Calculated properties

hybrid DFT (HSE06) gives LiNaSe in Pnma, no. 62 a calculated least direct gap of 3.55 eV.
HSEsol predicts that PdPt3S4 in Pmmm has a calculated least direct gap of 1.44 eV, a calculated band gap with spin-orbit coupling of 1.18 eV, a density of 9.35 g/cm³ and an energy above competing phases of 1 meV/atom.
hybrid DFT (HSE06) gives RbK3Pt2C4 in P-3m1 a calculated least direct gap of 1.70 eV.
r2SCANh gives Sr2SeS in R-3m a calculated least direct gap of 3.83 eV and a density of 4.08 g/cm³.
hybrid DFT (HSE06) predicts that Cu3TlS2 in R-3m, no. 166 has a calculated least direct gap of 1.34 eV, a density of 4.94 g/cm³ and an energy above competing phases of -15 meV/atom.
hybrid DFT (HSE06) gives NaB4F13 in P1 a calculated least direct gap of 10.56 eV.
DFT (PBE) gives FeCsSbI7 in R3m, no. 160 a calculated least direct gap of 0.92 eV.
hybrid DFT (HSE06) gives half-Heusler RhHfAs a calculated least direct gap of 0.99 eV.